At the optB86b-vdW level, trigonal ReW₃Se₄Te₄ in #156 shows a net magnetization of 0.0 μ_B/atom.